DFT results

Within r2SCAN+rVV10//rev-vdW-DF2, the loss of one H atom from adsorbed CH2CC to the Si/Ti-terminated Ti5Si3(0001) surface, leaving CHCC* and H* (remark: not checked against measurements; run without spin, with rev-vdW-DF2's change with spin added; the program warned about an electronic state) is found to have a reaction energy (each species adsorbed separately) of -1.26 eV. gaseous La(OH)(OiPr)2 (name: hydroxodiisopropoxolanthanum) was studied in ωB97M-V//ωB97X-D3(BJ), where its O 2p share of the orbital emptied by vertical ionization equals 70 %, its H 1s share of the orbital emptied by vertical ionization equals 12 %, its C 2p share of the orbital emptied by vertical ionization equals 11 % and its root-mean-square radius of the orbital emptied by vertical ionization equals 1.5 Å. Within optB86b-vdW, a bilayer of GaSe-type GaInSe2 (Se-Ga-In-Se from the bottom) sliding from AbbA BaaB to AbbA CbbC stacking (sites lettered from the bottom, anions in capitals) (remark: not checked against measurements; sensitive to the choice of valence shells) is found to have an interlayer binding energy (in AbbA CbbC stacking) of 18.88 meV/Å², a sliding barrier (out of AbbA CbbC stacking) of 18.80 meV per unit cell, a sliding barrier per area (out of AbbA CbbC stacking) of 1.432 meV/Å², a sliding barrier (out of AbbA BaaB stacking) of 14.31 meV per unit cell and a peak interlayer shear stress (out of AbbA CbbC stacking) of 324 MPa. Within r2SCAN+rVV10, B1-phase AlN with Li occupying 16.7% and Ta occupying 16.7% of cation sites (0 GPa, Al32Li8Ta8N48 quasirandom supercell, single configuration) (remark: this method missed its lab check) is found to have an energy relative to the wurtzite phase of -18.0 meV per formula unit.